Calculated properties

HSE06 on r2SCAN geometries gives a Zn atom (bonded to 4 O; 2.54 Å from the defect) at interstitial H (charge +1; as a hydroxyl; nearest metals Zn at 2.4 Å, Zn at 2.5 Å, In at 2.7 Å, Ga at 2.7 Å and Zn at 2.8 Å) in amorphous InGaZnO4 cooled from the melt at 3 K/ps (remark: such values missed their lab check; a learned potential made the glass; includes a lasting rearrangement of the glass) a ⁶⁷Zn quadrupole coupling constant (C_Q) of -16.5 MHz.
LAK on r2SCAN geometries predicts that a Zn atom (bonded to 4 O; 2.63 Å from the defect) at interstitial H (charge -1; as H on metal; nearest metals Zn at 1.7 Å, Zn at 1.7 Å, Zn at 2.6 Å, In at 3.0 Å and Zn at 3.1 Å) in a-InZnO (In:Zn = 1:3) (remark: such values missed their lab check; a learned potential made the glass; usually not the lowest form at this charge; includes a lasting rearrangement of the glass) has a ⁶⁷Zn quadrupole coupling constant (C_Q) of 16.6 MHz.
HSE06 on r2SCAN geometries gives a Zn atom (bonded to 5 O at 1.95 to 2.36 Å) in amorphous In-Ga-Zn oxide (In:Ga:Zn = 1:3:6) (defect-free, quenched sample 2) (remark: such values missed their lab check; a learned potential made the glass) a ⁶⁷Zn quadrupole coupling constant (C_Q) of 18.6 MHz.
r2SCAN with semicore states gives a Zn atom (bonded to 4 O at 1.91 to 2.42 Å) in amorphous In-Ga-Zn-O (In:Ga:Zn = 1:3:2) (defect-free, quenched sample 5) (remark: such values missed their lab check; a learned potential made the glass) a ⁶⁷Zn quadrupole coupling constant (C_Q) of 39.5 MHz.
HSE06 on r2SCAN geometries gives a Zn atom (bonded to 4 O at 1.89 to 1.98 Å) in a-InZnO (In:Zn = 1:1) (defect-free, quenched sample 2) (remark: such values missed their lab check; a learned potential made the glass) a ⁶⁷Zn quadrupole coupling constant (C_Q) of -16.2 MHz.